Simulation summary

- monoclinic hafnium dioxide (P2_1/c), (Ca_Hf–Cu_i) defect complex, charge 0, spin 1/2, about C1 symmetry, nucleus: O with 1 Cu at 1.94 Å and 3 Hf at 2.15 to 2.21 Å, 1.94 Å from the atom with the most spin: r2SCAN on HSE06 geometries (remark: in a test radical the isotropic part was over 25% off the all-electron value) ¹⁷O A_iso -45.5 MHz, ¹⁷O anisotropic HFCC A_aniso (A∥ = A_iso + 2A_aniso) -17.4 MHz
- monoclinic ZrO2 (P21/c), Ni on Zr's site, charge 0, spin 1, about C1 symmetry, nucleus: O with 3 Zr at 2.03 to 2.18 Å, 4.52 Å from the atom with the most spin: HSE06 (remark: a lower, rearranged state exists) ¹⁷O A_iso -2.53 MHz, ¹⁷O anisotropic HFCC A_aniso (A∥ = A_iso + 2A_aniso) -2.56 MHz, CQ(¹⁷O) -0.98 MHz, EFG asymmetry parameter η 0.60, local spin population from Voronoi analysis 0.027 electrons, l = 0 projected spin population in the atom's PAW sphere 0.001 electrons
- β-gallia, (Fe_Ga–Sn_Ga) defect complex, charge +1, spin 5/2, on the Ga site with 6 O at a mean 2.00 Å and the Ga site with 6 O at a mean 2.00 Å, about C1 symmetry, nucleus: O with 3 Ga at 1.87 to 2.08 Å and 1 Fe at 2.12 Å, 2.12 Å from the atom with the most spin: r2SCAN on HSE06 geometries (remark: in a test radical the isotropic part was over 25% off the all-electron value) ¹⁷O A_iso -10.9 MHz, ¹⁷O anisotropic HFCC A_aniso (A∥ = A_iso + 2A_aniso) -2.78 MHz
- α-aluminium oxide (R-3c), (Hf_Al–Va_Al) defect complex, charge +2, spin 2, about C1 symmetry, nucleus: O with 3 Al at 1.88 to 1.97 Å, with the most spin: HSE06 (remark: the ground state is unsure) ¹⁷O A_iso -13.3 MHz, ¹⁷O anisotropic HFCC A_aniso (A∥ = A_iso + 2A_aniso) -30.9 MHz, CQ(¹⁷O) -13.4 MHz, EFG asymmetry parameter η 0.20, local spin population from Voronoi analysis 0.817 electrons, l = 0 projected spin population in the atom's PAW sphere 0.013 electrons
- bixbyite yttrium(III) oxide, Sc_Y center, charge +1, spin 1/2, on the Y site with 6 O at a mean 2.28 Å, about C1 symmetry, nucleus: O with 4 Y at 2.22 to 2.40 Å, 2.88 Å from the atom with the most spin: HSE06 ¹⁷O A_iso -12.8 MHz, ¹⁷O anisotropic HFCC A_aniso (A∥ = A_iso + 2A_aniso) -14.3 MHz, CQ(¹⁷O) -1.57 MHz, EFG asymmetry parameter η 0.80, local spin population from Voronoi analysis 0.083 electrons, l = 0 projected spin population in the atom's PAW sphere 0.002 electrons
- argutite (germanium oxide), Mo_Ge center, charge 0, spin 1, about D2h symmetry, nucleus: O with 3 Ge at 1.87 to 1.92 Å, 3.46 Å from the atom with the most spin, mean of 4 alike: DD-PBE0 on HSE06 geometries ¹⁷O A_iso -3.19 MHz, ¹⁷O anisotropic HFCC A_aniso (A∥ = A_iso + 2A_aniso) -0.31 MHz, CQ(¹⁷O) 8.02 MHz, local spin population from Voronoi analysis 0.004 electrons
- tetragonal strontium titanium oxide (I4/mcm), Mo_Ti center, charge 0, spin 1, about C4h symmetry, nucleus: O with 1 Ti at 1.88 Å, 1 Mo at 2.02 Å and 4 Sr at 2.78 to 2.80 Å, 2.02 Å from the atom with the most spin, mean of 2 alike: HSE06 (remark: some of the distortion may be the host's own) ¹⁷O A_iso 3.58 MHz, ¹⁷O anisotropic HFCC A_aniso (A∥ = A_iso + 2A_aniso) 1.12 MHz, CQ(¹⁷O) -1.55 MHz, EFG asymmetry parameter η 0.00, local spin population from Voronoi analysis 0.057 electrons, l = 0 projected spin population in the atom's PAW sphere -0.001 electrons
- HfZrO4 (Pc), C on O's site next to C on O's site, polar orthorhombic phase, Hf and Zr in alternate (001) planes, charge +1, spin 1/2, on the O site with 2 Hf and 2 Zr at a mean 2.19 Å and the O site with 2 Hf and 2 Zr at a mean 2.19 Å, about C1 symmetry, nucleus: O with 2 Hf at 2.11 to 2.24 Å and 2 Zr at 2.12 to 2.37 Å, 3.5 Å from the atom with the most spin: HSE06 (remark: this charge is never the stable one) ¹⁷O A_iso -12.2 MHz, ¹⁷O anisotropic HFCC A_aniso (A∥ = A_iso + 2A_aniso) -3.42 MHz, CQ(¹⁷O) -1.21 MHz, EFG asymmetry parameter η 0.25, local spin population from Voronoi analysis 0.027 electrons, l = 0 projected spin population in the atom's PAW sphere 0.001 electrons
- MgO (Fm-3m), Na on Mg's site next to a vacancy of Mg, charge -1, spin 1, about C2v symmetry, nucleus: O with 5 Mg at 2.02 to 2.07 Å, 3.08 Å from the atom with the most spin, mean of 2 alike: DD-PBE0 on HSE06 geometries ¹⁷O A_iso -3.97 MHz, ¹⁷O anisotropic HFCC A_aniso (A∥ = A_iso + 2A_aniso) -3.37 MHz, CQ(¹⁷O) 0.90 MHz, local spin population from Voronoi analysis 0.043 electrons
- wurtzite zinc(II) oxide (P6_3mc), (Cu_Zn–Si_Zn) defect complex, charge +2, spin 1/2, about C1 symmetry, nucleus: O with 1 Cu at 1.89 Å and 3 Zn at 1.95 to 2.03 Å, 1.89 Å from the atom with the most spin: PBEsol on HSE06 geometries ¹⁷O A_iso -8.94 MHz, ¹⁷O anisotropic HFCC A_aniso (A∥ = A_iso + 2A_aniso) -14.7 MHz, CQ(¹⁷O) -1.40 MHz, local spin population from Voronoi analysis 0.089 electrons
- alpha-quartz silicon dioxide, (Ga_Si–S_O) defect complex, charge +2, spin 1/2, about C1 symmetry, nucleus: O with 1 Si at 1.62 Å and 1 Ga at 1.75 Å, 2.78 Å from the atom with the most spin: DD-PBE0 on HSE06 geometries ¹⁷O A_iso -20.1 MHz, ¹⁷O anisotropic HFCC A_aniso (A∥ = A_iso + 2A_aniso) -5.54 MHz, CQ(¹⁷O) -6.03 MHz, local spin population from Voronoi analysis 0.036 electrons
- zircon-type ZrSiO4, (N_O–N_O) defect complex, charge +1, spin 1/2, about C1 symmetry, nucleus: O with 1 Si at 1.61 Å and 2 Zr at 2.15 to 2.31 Å, 2.83 Å from the atom with the most spin: HSE06 (remark: a lower, rearranged state exists) ¹⁷O A_iso -3.53 MHz, ¹⁷O anisotropic HFCC A_aniso (A∥ = A_iso + 2A_aniso) -2.73 MHz, CQ(¹⁷O) -2.79 MHz, EFG asymmetry parameter η 0.88, local spin population from Voronoi analysis 0.014 electrons, l = 0 projected spin population in the atom's PAW sphere 0.001 electrons
- rutile titania (P4_2/mnm), Co_Ti center, charge +1, spin 1, about C1 symmetry, nucleus: O with 3 Ti at 1.93 to 1.98 Å, 2.81 Å from the atom with the most spin: PBEsol on HSE06 geometries (remark: this charge is never the stable one) ¹⁷O A_iso -1.97 MHz, ¹⁷O anisotropic HFCC A_aniso (A∥ = A_iso + 2A_aniso) -2.00 MHz, CQ(¹⁷O) 1.27 MHz, local spin population from Voronoi analysis 0.025 electrons
- rutile stannic oxide, Ag_Sn center, charge -1, spin 1, about D2h symmetry, nucleus: O with 3 Sn at 2.04 to 2.08 Å, 4.69 Å from the atom with the most spin, mean of 2 alike: PBEsol on HSE06 geometries ¹⁷O A_iso -9.88 MHz, ¹⁷O anisotropic HFCC A_aniso (A∥ = A_iso + 2A_aniso) -1.67 MHz, CQ(¹⁷O) 6.43 MHz, local spin population from Voronoi analysis 0.021 electrons
- Si2N2O (Cmc21), B on Si's site next to F on O's site, charge -1, spin 1/2, about C1 symmetry, nucleus: O with 2 Si at 1.61 to 1.63 Å, 4.08 Å from the atom with the most spin: DD-PBE0 on HSE06 geometries (remark: this charge is never the stable one) ¹⁷O A_iso -11.2 MHz, ¹⁷O anisotropic HFCC A_aniso (A∥ = A_iso + 2A_aniso) -0.64 MHz, CQ(¹⁷O) -5.38 MHz, local spin population from Voronoi analysis 0.005 electrons